1. Ge3 O8 Sn1 in P3_221, temperature: 300: HSE BTE-calculated κ_latt in the direction of easiest heat flow at 300 K (DFT-HSE06) 4.27 W m-1 K-1, κL,avg (300 K, isotopically pure, BTE, HSE06) 2.66 W m-1 K-1, fraction of the scattering of heat-carrying phonons arising from four-phonon (4ph) processes in an HSE06 Boltzmann transport calculation at 300 K 33.0 %, thermal-conductivity-weighted median phonon mean free path at 300 K from HSE06 BTE calculations 32.0 nm, aa component of the lattice thermal conductivity tensor at 300 K (phonon Boltzmann equation, DFT-HSE06) 1.80 W m-1 K-1, lattice thermal conductivity κb at 300 K from HSE06 BTE calculations 1.80 W m-1 K-1
2. orthorhombic germanium monosulfide in Pnma: perturbation theory (r²SCAN) high-frequency dielectric constant ε∞ used in the AMSET calculation 10.3